Calculated properties

Q: What does DFT (r2SCAN) give for neutral Pt on the Fe site (site 2 of 3) in Fe3Co4Pt2Ni [P4mm] (40-atom cell)?
A: The density of states within about 0.4 eV of the Fermi level is 0.590 states/eV per atom, the spin polarisation near the Fermi level is -58.27 %, the net spin moment of the cell is 69.56 μB and the largest spin moment on one atom is 3.111 μB.

Q: What does hybrid DFT (HSE06) give for neutral Ta on the Li site in Li3BaTa4O12 [Im-3] (40-atom cell)?
A: The density of states within about 0.4 eV of the Fermi level is 0.219 states/eV per atom.

Task: estimate the hybrid DFT (HSE06) result for KMo6S8 [R-3].
Answer: density of states within about 0.4 eV of the Fermi level 0.362 states/eV per atom

Task: estimate the DFT-LDA result for Sb3SeS2 [P1] (remark: doubtful).
Answer: density of states within about 0.4 eV of the Fermi level 0.166 states/eV per atom

Q: What does DFT (PBEsol) give for substitutional Hf on the Ta site (next to 8 Nb) in Ta4Nb5 [P-3m1] (1 in 16)?
A: The density of states within about 0.4 eV of the Fermi level is 1.372 states/eV per atom.

Task: estimate the hybrid DFT (HSE06) result for Mg6Ir [Cmcm].
Answer: density of states within about 0.4 eV of the Fermi level 0.378 states/eV per atom

Task: estimate the DFT (r2SCAN) result for substitutional Zr on the Hf site (site 2 of 2) in Hf2Ta5NbC8 [R3m] (25% Zr).
Answer: density of states within about 0.4 eV of the Fermi level 0.273 states/eV per atom

Task: estimate the hybrid DFT (HSE06) result for the neutral B vacancy in HfZr2B6 [P-31m] (27-atom cell).
Answer: density of states within about 0.4 eV of the Fermi level 0.156 states/eV per atom

Q: What does DFT (PBEsol) give for the neutral Sc vacancy (next to 7 Al, 1 In and 6 Sc) in Sc6InAl5 [Immm] (24-atom cell)?
A: The density of states within about 0.4 eV of the Fermi level is 0.627 states/eV per atom.

Q: What does DFT (r2SCAN) give for substitutional Ag on the Cu site (next to 4 Al, 4 Cu and 3 Ir) in Ir3Cu4Al3 [P-1] (1 in 12)?
A: The density of states within about 0.4 eV of the Fermi level is 0.412 states/eV per atom.

Task: estimate the optB88-vdW result for the neutral Mg vacancy (next to 4 In and 4 Mg) in Ca3Mg3In8 [C2/m] (28-atom cell).
Answer: density of states within about 0.4 eV of the Fermi level 0.376 states/eV per atom

Q: What does r2SCAN+D3(BJ) give for a neutral Na self-interstitial in Cs2NaWF6 [Fm-3m] (30-atom cell) (remark: doubtful: the average over energy may be far from the value at the Fermi level itself, and can even change the other way)?
A: The density of states within about 0.4 eV of the Fermi level is 0.733 states/eV per atom.

Q: What does DFT (r2SCAN) give for Fe4Co2SiGe [P-4m2]?
A: The density of states within about 0.4 eV of the Fermi level is 0.579 states/eV per atom, the spin polarisation near the Fermi level is -27.91 %, the largest spin moment on one atom is 2.880 μB and the energy of mixing from Fe2CoGe and Fe2CoSi in the F-43m structure is 4.337 meV/atom.

Task: estimate the DFT (r2SCAN) result for substitutional Au on the Pd site in Co3PdNi4 [Pmm2] (1 in 4).
Answer: density of states within about 0.4 eV of the Fermi level 0.995 states/eV per atom, spin polarisation near the Fermi level -72.72 %, net spin moment of the cell 35.23 μB and largest spin moment on one atom 2.035 μB

Task: estimate the DFT (r2SCAN) result for substitutional Nb on the Al site (site 3 of 5) in TiAl3 [I4/mmm] (4.17% Nb).
Answer: density of states within about 0.4 eV of the Fermi level 0.392 states/eV per atom

Experiment gives V2O3 (R-3c) an ordered moment of 1.2 μB (for V).
Q: What does DFT (PBEsol) give for corundum-type V2O3?
A: The density of states within about 0.4 eV of the Fermi level is 0.513 states/eV per atom, the spin polarisation near the Fermi level is 23.08 % and the largest spin moment on one atom is 0.870 μB.

Task: estimate the r2SCAN+SOC result for substitutional As on the Bi site in Sc5SnBi4 [I4/m] (1 in 12).
Answer: density of states within about 0.4 eV of the Fermi level 0.318 states/eV per atom

Task: estimate the DFT (r2SCAN) result for substitutional La on the Ca site in infinite-layer CaCuO2 (1 in 8).
Answer: density of states within about 0.4 eV of the Fermi level 0.161 states/eV per atom

Q: What does hybrid DFT (HSE06) give for neutral C in an interstitial position in Pd6Sn2P [P31m] (27-atom cell)?
A: The density of states within about 0.4 eV of the Fermi level is 0.274 states/eV per atom.

Q: What does DFT-LDA give for a neutral Sc-on-Pd antisite (13-fold site) in ScPd6Sn2 [P-62m] (27-atom cell)?
A: The density of states within about 0.4 eV of the Fermi level is 0.338 states/eV per atom.

Task: estimate the GFN1-xTB (tight binding) result for Ga substituting for Si (site 1 of 2) in Ge3Si2C [P3m1] (1 in 18).
Answer: density of states within about 0.4 eV of the Fermi level 0.132 states/eV per atom

Q: What does r2SCAN+rVV10+SOC give for a neutral Sn vacancy in Hf6MnSn2 [P-62m] (27-atom cell)?
A: The density of states within about 0.4 eV of the Fermi level is 0.902 states/eV per atom.

Task: estimate the OFR2 result for SrSi2 [R-3m].
Answer: density of states within about 0.4 eV of the Fermi level 0.178 states/eV per atom

Q: What does DFT (PBEsol) give for substitutional Sn on the In site in Ti2InN [R-3m] (1 in 7)?
A: The density of states within about 0.4 eV of the Fermi level is 0.631 states/eV per atom.